r2SCAN gives KCuF4 (space group P4/mbm) a F p character of the valence band edge of 69 %.